{"compound": "ordered Mg0.2Cd0.8S0.8Te0.2", "space_group": "I-4m2", "method": "DFT (PBE)", "E_f [eV per atom]": -0.73}
{"compound": "ordered In0.5Ga0.5Se", "system": "2D slab", "method": "PBE+D3(BJ)", "remark": "doubtful: it includes the strain energy of another functional's geometry", "E_f [eV per atom]": -0.45}
{"compound": "h-magnesium oxide", "space_group": "P6_3/mmc", "method": "DFT (PBE)", "remark": "doubtful: it includes the strain energy of another functional's geometry", "E_f [eV per atom]": -2.66, "lab value": "MgO (rock salt, Fm-3m): formation enthalpy = -143.9 kcal/mol"}
{"compound": "ordered AlAs0.5Sb0.5", "space_group": "R3m", "method": "LAK", "remark": "doubtful: it includes the strain energy of another functional's geometry", "E_f [eV per atom]": -0.36}
{"compound": "Lu3TaO7", "space_group": "C2221", "method": "r2SCAN meta-GGA", "remark": "doubtful: it includes the strain energy of another functional's geometry", "E_f [eV per atom]": -3.70}
{"compound": "In2SbBi", "space_group": "P4mm", "method": "PBE+D3(BJ)", "E_f [eV per atom]": -0.01}
{"compound": "In2Ga3As4Sb", "space_group": "R3m", "method": "DFT-LDA", "remark": "doubtful: it includes the strain energy of another functional's geometry", "E_f [eV per atom]": -0.22}
{"compound": "ordered W0.5Mo0.5Se0.75Te1.25", "space_group": "P3m1", "method": "rev-vdW-DF2", "E_f [eV per atom]": -0.31}